Simulation summary

The band of the Si-O stretch of OH bonded to Si (mixed with the bend of OH bonded to Si; motion of the slab's own bonds; the lower in wavenumber of 2 such; 2 modes per cell) at the reacting site before the step O-MoOCl3* + H2O → O-MoOCl2(OH)* + HCl (earlier: MoOCl4 binds at O-H and loses Cl as HCl) on α-cristobalite SiO2(101) with 4.9 single silanols per nm² (1.6 nm² cell) was studied in r2SCAN+rVV10, where its mean length of the bonds involved in the stretch equals 1.632 Å and its Cartesian interatomic force constant along the bond equals 25.7 eV/Å².